Simulation summary

Q: What does r2SCAN+rVV10 give for RbTlSrCl6 (P-31c)?
A: The Bader volume averaged over Rb sites is 29.0 Å^3, the Bader volume averaged over Tl sites is 17.7 Å^3, the Bader volume averaged over Sr sites is 19.2 Å^3 and the Bader volume averaged over Cl sites is 36.7 Å^3.

Q: What does r²SCAN give for Ca2YAu3 (Cmmm)?
A: The Bader volume averaged over Ca sites is 13.8 Å^3, the Bader volume averaged over Y sites is 15.4 Å^3 and the Bader volume averaged over Au sites is 32.2 Å^3.

Task: estimate the r²SCAN result for Al1 Mn1 Ni2 (P4/mmm, tetragonal).
Answer: Bader volume averaged over Ni sites 15.2 Å^3, Bader volume averaged over Mn sites 11.0 Å^3 and Bader volume averaged over Al sites 6.5 Å^3

Task: estimate the r2SCAN+rVV10 result for BaAg2SiSe3S (P1).
Answer: Bader volume averaged over Ag sites 21.8 Å^3, Bader volume averaged over Ba sites 26.7 Å^3, Bader volume averaged over Si sites 7.5 Å^3, Bader volume averaged over Se sites 31.3 Å^3 and Bader volume averaged over S sites 28.2 Å^3

Task: estimate the r²SCAN result for NiCuSn (P42/mmc).
Answer: Bader volume averaged over Ni sites 12.6 Å^3, Bader volume averaged over Cu sites 15.0 Å^3 and Bader volume averaged over Sn sites 20.9 Å^3

Q: What does r2SCAN+U give for Ba2 Ce1 Cr1 O6 (I4/mmm, tetragonal)?
A: The Bader volume averaged over Ba sites is 22.2 Å^3, the Bader volume averaged over Ce sites is 14.7 Å^3, the Bader volume averaged over Cr sites is 6.8 Å^3 and the Bader volume averaged over O sites is 13.0 Å^3.

Q: What does r²SCAN give for LaRhPdSn2 (P4/nmm)?
A: The Bader volume averaged over La sites is 23.0 Å^3, the Bader volume averaged over Rh sites is 21.7 Å^3, the Bader volume averaged over Pd sites is 23.0 Å^3 and the Bader volume averaged over Sn sites is 21.7 Å^3.

Task: estimate the r2SCAN+rVV10 result for C₁₀H₈Cl₂I₂N₂Pt (C2/c, monoclinic).
Answer: Bader volume averaged over N sites 11.8 Å^3, Bader volume averaged over H sites 5.8 Å^3, Bader volume averaged over Pt sites 22.3 Å^3, Bader volume averaged over C sites 10.5 Å^3, Bader volume averaged over I sites 41.8 Å^3 and Bader volume averaged over Cl sites 30.1 Å^3

Q: What does r2SCAN+rVV10 give for Ga1 In1 Se2 Te2 Zn1 (P1, triclinic)?
A: The Bader volume averaged over Zn sites is 15.9 Å^3, the Bader volume averaged over In sites is 22.4 Å^3, the Bader volume averaged over Ga sites is 16.4 Å^3, the Bader volume averaged over Te sites is 39.8 Å^3 and the Bader volume averaged over Se sites is 33.4 Å^3.

Q: What does r²SCAN give for FeSn3 (Cmce)?
A: The Bader volume averaged over Fe sites is 14.1 Å^3 and the Bader volume averaged over Sn sites is 25.7 Å^3.

Q: What does r²SCAN give for Ca1 Cu1 Ge2 Pd1 (I-4m2, tetragonal)?
A: The Bader volume averaged over Ca sites is 13.8 Å^3, the Bader volume averaged over Pd sites is 20.6 Å^3, the Bader volume averaged over Cu sites is 15.2 Å^3 and the Bader volume averaged over Ge sites is 20.4 Å^3.

Task: estimate the r²SCAN result for Mo1 Nb1 Si1 (P-62m, hexagonal).
Answer: Bader volume averaged over Nb sites 14.1 Å^3, Bader volume averaged over Mo sites 16.3 Å^3 and Bader volume averaged over Si sites 15.7 Å^3

Task: estimate the r²SCAN result for Cs1 F5 K2 Mg1 (Immm, orthorhombic).
Answer: Bader volume averaged over Cs sites 33.1 Å^3, Bader volume averaged over K sites 19.1 Å^3, Bader volume averaged over Mg sites 4.5 Å^3 and Bader volume averaged over F sites 15.6 Å^3

Q: What does r2SCAN+rVV10 give for As1 Au2 Ba1 Bi1 (P2₁/m, monoclinic)?
A: The Bader volume averaged over Ba sites is 26.2 Å^3, the Bader volume averaged over Au sites is 25.3 Å^3, the Bader volume averaged over Bi sites is 29.3 Å^3 and the Bader volume averaged over As sites is 21.7 Å^3.

Task: estimate the r²SCAN result for Ag1 Sn1 Zr1 (Pnma, orthorhombic).
Answer: Bader volume averaged over Zr sites 17.1 Å^3, Bader volume averaged over Ag sites 20.5 Å^3 and Bader volume averaged over Sn sites 24.7 Å^3

Task: estimate the r2SCAN+rVV10 result for C17H16N2S3 (P-1).
Answer: Bader volume averaged over C sites 10.6 Å^3, Bader volume averaged over H sites 6.6 Å^3, Bader volume averaged over N sites 10.9 Å^3 and Bader volume averaged over S sites 27.2 Å^3

Task: estimate the r²SCAN result for Co2HfGa (P4/mmm).
Answer: Bader volume averaged over Co sites 14.1 Å^3, Bader volume averaged over Hf sites 12.5 Å^3 and Bader volume averaged over Ga sites 13.7 Å^3

Q: What does r2SCAN+U+rVV10 give for Cl8 Hg2 K1 Mn1 (P-1, triclinic)?
A: The Bader volume averaged over K sites is 22.4 Å^3, the Bader volume averaged over Hg sites is 21.8 Å^3, the Bader volume averaged over Mn sites is 9.6 Å^3 and the Bader volume averaged over Cl sites is 28.7 Å^3.

Q: What does r2SCAN+U give for Mg6 O8 V1 Zn1 (P4/mmm, tetragonal)?
A: The Bader volume averaged over Mg sites is 4.5 Å^3, the Bader volume averaged over Zn sites is 8.4 Å^3, the Bader volume averaged over V sites is 9.2 Å^3 and the Bader volume averaged over O sites is 13.4 Å^3.

Q: What does r2SCAN+U+rVV10 give for Cl5 Fe1 W1 (C2/c, monoclinic)?
A: The Bader volume averaged over Fe sites is 10.9 Å^3, the Bader volume averaged over W sites is 14.6 Å^3 and the Bader volume averaged over Cl sites is 27.4 Å^3.

Task: estimate the r²SCAN result for Ge1 Nb14 W1 (Cmmm, orthorhombic).
Answer: Bader volume averaged over Nb sites 17.3 Å^3, Bader volume averaged over W sites 20.6 Å^3 and Bader volume averaged over Ge sites 19.5 Å^3

Q: What does r2SCAN+rVV10 give for Cl4 Cs1 H18 N6 O8 Ru1 (R-3, rhombohedral)?
A: The Bader volume averaged over Cs sites is 36.0 Å^3, the Bader volume averaged over Ru sites is 12.9 Å^3, the Bader volume averaged over O sites is 17.1 Å^3, the Bader volume averaged over N sites is 14.0 Å^3, the Bader volume averaged over H sites is 3.4 Å^3 and the Bader volume averaged over Cl sites is 20.0 Å^3.

Q: What does r²SCAN give for Cu6AuGe2 (P-62m)?
A: The Bader volume averaged over Cu sites is 11.9 Å^3, the Bader volume averaged over Au sites is 18.3 Å^3 and the Bader volume averaged over Ge sites is 15.2 Å^3.

Task: estimate the r²SCAN result for Ca5 La1 Sr4 (P4/mmm, tetragonal).
Answer: Bader volume averaged over Sr sites 35.7 Å^3, Bader volume averaged over Ca sites 52.9 Å^3 and Bader volume averaged over La sites 71.8 Å^3